Q: What does RPBE on r2SCAN geometries give for V in solid solution in AlRh [Pm-3m, #221] (chemical potentials bounded by the elemental phases or spontaneous vacancy formation, competing compounds not considered) (remark: the same calculation in r2SCAN missed its lab check; this route is in doubt)?
A: The equilibrium activation energy of diffusion by Rh vacancies, from its most stable site (Rh-rich) is 6.59 eV and the equilibrium activation energy of diffusion by Rh vacancies, from its most stable site (Al-rich) is 3.15 eV.

Q: What does optB86b-vdW on r2SCAN geometries give for Os in solid solution in RhSi [Pnma, #62] (chemical potentials bounded by the elemental phases or spontaneous vacancy formation, competing compounds not considered) (remark: the same calculation in r2SCAN missed its lab check)?
A: The equilibrium activation energy of diffusion by Rh vacancies, from its most stable site (Rh-rich) is 5.67 eV and the equilibrium activation energy of diffusion by Rh vacancies, from its most stable site (Si-rich) is 4.10 eV.